With r2SCAN meta-GGA, we obtain for the hcp Ru(0001) / about 4 Å of melt-quenched TiO / hcp Ru(0001) junction (mean of 3 small samples, listed from the bottom up, close-packed rows parallel) (remark: this method missed its lab check; a learned potential made the glass) a minimum rigid work of separation over all cuts of 3.48 J/m^2 and a relaxed work of separation at the weakest rigid cut of 1.32 J/m^2.
With r2SCAN meta-GGA, we obtain for the fcc Al(111) / about 10 Å of melt-quenched TaN / fcc Al(111) junction (the lowest in energy of 3 small samples, listed from the bottom up, close-packed rows parallel, the two leads twinned) (remark: this method missed its lab check; a learned potential made the glass; the film is partly ordered) a minimum rigid work of separation over all cuts of 1.73 J/m^2, a rigid work of separation between the lower Al and the TaN of 4.21 J/m^2 and a rigid W$_{sep}$ at the TaN/upper Al interface of 5.46 J/m^2.
With DFT (PBEsol), we obtain for the CsCl-type RuAl(110) / about 10 Å of melt-quenched TaN / CsCl-type RuAl(110) junction (the lowest in energy of 3 small samples, listed from the bottom up, close-packed rows parallel) (remark: the same calculation in r2SCAN missed its lab check; a learned potential made the glass) a minimum rigid work of separation over all cuts of 4.36 J/m^2, a relaxed work of separation at the weakest rigid cut of 4.19 J/m^2, a rigid work of separation (between the lower RuAl and the TaN) of 5.16 J/m² and a rigid work of separation (between the TaN and the upper RuAl) of 4.87 J/m².
Calculations on the fcc Cu(111) / about 10 Å of melt-quenched Ta / fcc Cu(111) junction (the lowest in energy of 3 small samples, listed from the bottom up, close-packed rows parallel, the two leads aligned) with RPBE (remark: the same calculation in r2SCAN missed its lab check; a learned potential made the glass; the film is partly ordered) yield a minimum rigid work of separation over all cuts of 2.07 J/m^2, a relaxed work of separation at the weakest rigid cut of 1.85 J/m^2, a rigid work of separation (between the lower Cu and the Ta) of 3.03 J/m² and a rigid work of separation (between the Ta and the upper Cu) of 3.15 J/m².
Calculations on a ~10 Å melt-quenched W$_2$C barrier between hcp Ru(0001) contacts (mean of 3 small samples, listed from the bottom up, close-packed rows parallel) with r2SCAN meta-GGA (remark: this method missed its lab check; a learned potential made the glass; the film has reacted with the leads) yield a minimum rigid work of separation over all cuts of 5.32 J/m^2 and a relaxed work of separation at the weakest rigid cut of 4.85 J/m^2.
Calculations on the fcc Cu(111) / ~5 Å melt-quenched TaN / fcc Cu(111) junction (selected as lowest-energy of 3 small samples, stacking from the bottom, close-packed rows parallel, aligned leads) with r2SCAN meta-GGA (remark: this method missed its lab check; a learned potential made the glass; the film has reacted with the leads) yield a minimum rigid work of separation over all cuts of 2.69 J/m^2, a relaxed work of separation at the weakest rigid cut of 1.68 J/m^2, a rigid work of separation between the lower Cu and the TaN of 3.32 J/m^2 and a rigid W$_{sep}$ at the TaN/upper Cu interface of 2.69 J/m^2.
Calculations on the bcc Mo(110) / about 10 Å of melt-quenched TaN / bcc Mo(110) junction (the lowest in energy of 3 small samples, listed from the bottom up, close-packed rows parallel) with r2SCAN meta-GGA (remark: this method missed its lab check; a learned potential made the glass; it has moments that may be an artifact) yield a minimum rigid work of separation over all cuts of 4.64 J/m^2, a relaxed work of separation at the weakest rigid cut of 3.48 J/m^2, a rigid work of separation between the lower Mo and the TaN of 4.64 J/m^2 and a rigid W$_{sep}$ at the TaN/upper Mo interface of 5.64 J/m^2.
With r2SCAN meta-GGA, we obtain for the fcc Rh(111) / about 10 Å of melt-quenched TiN / fcc Rh(111) junction (the lowest in energy of 3 small samples, listed from the bottom up, close-packed rows parallel, the two leads twinned) (remark: this method missed its lab check; a learned potential made the glass; the film is partly ordered; it has moments that may be an artifact) a minimum rigid work of separation over all cuts of 3.60 J/m^2, a relaxed work of separation at the weakest rigid cut of 3.10 J/m^2, a rigid work of separation between the lower Rh and the TiN of 5.19 J/m^2 and a rigid W$_{sep}$ at the TiN/upper Rh interface of 4.09 J/m^2.
With DFT (PBEsol), we obtain for the bcc W(110) metal-to-metal contact with an interfacial layer of melt-quenched Ti$_2$ON, ca. 10 Å thick (most stable of 3 small samples, stacking sequence given bottom to top, close-packed rows aligned) (remark: the same calculation in r2SCAN missed its lab check; a learned potential made the glass; the film has reacted with the leads) a minimum rigid work of separation over all cuts of 4.06 J/m^2, a relaxed work of separation at the weakest rigid cut of 1.86 J/m^2, a rigid work of separation between the lower W and the Ti$_2$ON of 6.10 J/m^2 and a rigid W$_{sep}$ at the Ti$_2$ON/upper W interface of 5.63 J/m^2.
With r2SCAN meta-GGA, we obtain for the bcc Mo(110) / about 10 Å of melt-quenched Ti2ON / bcc Mo(110) junction (the lowest in energy of 3 small samples, listed from the bottom up, close-packed rows parallel) (remark: this method missed its lab check; a learned potential made the glass) a minimum rigid work of separation over all cuts of 4.35 J/m^2, a relaxed work of separation at the weakest rigid cut of 3.74 J/m^2, a rigid work of separation between the lower Mo and the Ti$_2$ON of 4.52 J/m^2 and a rigid W$_{sep}$ at the Ti$_2$ON/upper Mo interface of 4.35 J/m^2.
Calculations on the MnP-type NiSi(010) / about 5 Å of melt-quenched TiN / MnP-type NiSi(010) junction (mean of 3 small samples, listed from the bottom up, close-packed rows parallel) with r2SCAN meta-GGA (remark: this method missed its lab check; a learned potential made the glass; the film has reacted with the leads) yield a minimum rigid work of separation over all cuts of 3.25 J/m^2 and a relaxed work of separation at the weakest rigid cut of 2.06 J/m^2.
With DFT (PBEsol), we obtain for the MnP-type NiSi(010) / about 5 Å of melt-quenched TaN / MnP-type NiSi(010) junction (most stable of 3 small samples, stacking sequence given bottom to top, close-packed rows aligned) (remark: the same calculation in r2SCAN missed its lab check; a learned potential made the glass; the film has reacted with the leads) a minimum rigid work of separation over all cuts of 3.63 J/m^2, a relaxed work of separation at the weakest rigid cut of 2.68 J/m^2, a rigid work of separation (between the lower NiSi and the TaN) of 3.79 J/m² and a rigid work of separation (between the TaN and the upper NiSi) of 3.63 J/m².
With RPBE, we obtain for the CsCl-type RhAl(110) / about 10 Å of melt-quenched TiN / CsCl-type RhAl(110) junction (the lowest in energy of 3 small samples, listed from the bottom up, close-packed rows parallel) (remark: the same calculation in r2SCAN missed its lab check; a learned potential made the glass) a minimum rigid work of separation over all cuts of 2.09 J/m^2, a relaxed work of separation at the weakest rigid cut of 1.67 J/m^2, a rigid work of separation (between the lower RhAl and the TiN) of 2.09 J/m² and a rigid work of separation (between the TiN and the upper RhAl) of 2.67 J/m².
With r2SCAN meta-GGA, we obtain for the fcc Cu(111) / ~10 Å melt-quenched Ta$_2$N / fcc Cu(111) junction (mean of 3 small samples, listed from the bottom up, close-packed rows parallel, the two leads twinned) (remark: this method missed its lab check; a learned potential made the glass) a minimum rigid work of separation over all cuts of 2.97 J/m^2 and a relaxed work of separation at the weakest rigid cut of 2.73 J/m^2.
With r2SCAN meta-GGA, we obtain for cleavage on the (110) plane of TiAl3 (space group I4/mmm) (D022 structure, cut between atomic planes 1.35 Å apart, with Al outermost on one side and Ti and Al on the other) (remark: not checked against measurements; r2SCAN probably overstates the clean faces' magnetism) an unrelaxed cleavage energy (total for both faces) of 4.02 J/m^2, a σ$_{max}$ of the rigid traction–separation curve of 25.9 GPa, an opening displacement at peak traction of 0.6 Å and a rigid W$_{sep}$ per broken bond of 0.48 eV.
With RPBE, we obtain for the C11b WSi2(110) / about 10 Å of melt-quenched TiN / C11b WSi2(110) junction (most stable of 3 small samples, stacking sequence given bottom to top, close-packed rows aligned) (remark: the same calculation in r2SCAN missed its lab check; a learned potential made the glass) a minimum rigid work of separation over all cuts of 2.75 J/m^2, a relaxed work of separation at the weakest rigid cut of 1.57 J/m^2, a rigid work of separation (between the lower WSi2 and the TiN) of 2.88 J/m² and a rigid work of separation (between the TiN and the upper WSi2) of 2.75 J/m².
Calculations on the hcp Ru(0001) / about 10 Å of melt-quenched W2B / hcp Ru(0001) junction (mean of 3 small samples, listed from the bottom up, close-packed rows parallel) with r2SCAN meta-GGA (remark: this method missed its lab check; a learned potential made the glass; the film has reacted with the leads; it has moments that may be an artifact) yield a minimum rigid work of separation over all cuts of 5.32 J/m^2 and a relaxed work of separation at the weakest rigid cut of 4.91 J/m^2.
Calculations on the fcc Rh(111) / ~10 Å melt-quenched Ta$_3$SiN$_2$ / fcc Rh(111) junction (selected as lowest-energy of 3 small samples, stacking from the bottom, close-packed rows parallel, aligned leads) with RPBE (remark: the same calculation in r2SCAN missed its lab check; a learned potential made the glass) yield a minimum rigid work of separation over all cuts of 2.88 J/m^2, a rigid work of separation between the lower Rh and the Ta$_3$SiN$_2$ of 4.20 J/m^2 and a rigid W$_{sep}$ at the Ta$_3$SiN$_2$/upper Rh interface of 4.85 J/m^2.
Calculations on the hcp Ru(0001) / about 10 Å of melt-quenched Ta2N / hcp Ru(0001) junction (the lowest in energy of 3 small samples, listed from the bottom up, close-packed rows parallel) with r2SCAN meta-GGA (remark: this method missed its lab check; a learned potential made the glass; the film is partly ordered; it has moments that may be an artifact) yield a minimum rigid work of separation over all cuts of 4.67 J/m^2, a relaxed work of separation at the weakest rigid cut of 3.60 J/m^2, a rigid work of separation between the lower Ru and the Ta$_2$N of 5.46 J/m^2 and a rigid W$_{sep}$ at the Ta$_2$N/upper Ru interface of 5.28 J/m^2.
With r2SCAN meta-GGA, we obtain for the L12 Al3Sc(111) / about 10 Å of melt-quenched TaN / L12 Al3Sc(111) junction (lowest-energy of 3 small structures, listed bottom→top, close-packed directions aligned, lower and upper leads twinned) (remark: this method missed its lab check; a learned potential made the glass; the film has reacted with the leads) a minimum rigid work of separation over all cuts of 2.54 J/m^2, a relaxed work of separation at the weakest rigid cut of 2.38 J/m^2, a rigid work of separation (between the lower Al3Sc and the TaN) of 3.98 J/m² and a rigid work of separation (between the TaN and the upper Al3Sc) of 5.67 J/m².
Calculations on the fcc Al(111) / about 10 Å of melt-quenched TiN / fcc Al(111) junction (the lowest in energy of 3 small samples, listed from the bottom up, close-packed rows parallel, the two leads aligned) with r2SCAN meta-GGA (remark: this method missed its lab check; a learned potential made the glass; the film has reacted with the leads) yield a minimum rigid work of separation over all cuts of 1.64 J/m^2, a relaxed work of separation at the weakest rigid cut of 1.61 J/m^2, a rigid work of separation between the lower Al and the TiN of 7.30 J/m^2 and a rigid W$_{sep}$ at the TiN/upper Al interface of 4.73 J/m^2.
With DFT (PBEsol), we obtain for the fcc Ir(111) / ~15 Å melt-quenched TiN / fcc Ir(111) junction (selected as lowest-energy of 3 small samples, stacking from the bottom, close-packed rows parallel, aligned leads) (remark: the same calculation in r2SCAN missed its lab check; a learned potential made the glass) a minimum rigid work of separation over all cuts of 4.33 J/m^2, a relaxed work of separation at the weakest rigid cut of 3.74 J/m^2, a rigid work of separation between the lower Ir and the TiN of 5.60 J/m^2 and a rigid W$_{sep}$ at the TiN/upper Ir interface of 4.70 J/m^2.
Calculations on the bcc W(110) metal-to-metal contact with an interfacial layer of melt-quenched Ti$_3$SiN$_4$, ca. 10 Å thick (most stable of 3 small samples, stacking sequence given bottom to top, close-packed rows aligned) with DFT (PBEsol) (remark: the same calculation in r2SCAN missed its lab check; a learned potential made the glass) yield a minimum rigid work of separation over all cuts of 4.15 J/m^2, a relaxed work of separation at the weakest rigid cut of 2.54 J/m^2, a rigid work of separation between the lower W and the Ti$_3$SiN$_4$ of 7.15 J/m^2 and a rigid W$_{sep}$ at the Ti$_3$SiN$_4$/upper W interface of 6.08 J/m^2.
With DFT (PBEsol), we obtain for the bcc Mo(110) metal-to-metal contact with an interfacial layer of melt-quenched TiN, ca. 10 Å thick (most stable of 3 small samples, stacking sequence given bottom to top, close-packed rows aligned) (remark: the same calculation in r2SCAN missed its lab check; a learned potential made the glass; the film has reacted with the leads) a minimum rigid work of separation over all cuts of 5.06 J/m^2, a relaxed work of separation at the weakest rigid cut of 3.42 J/m^2, a rigid work of separation between the lower Mo and the TiN of 7.05 J/m^2 and a rigid W$_{sep}$ at the TiN/upper Mo interface of 5.33 J/m^2.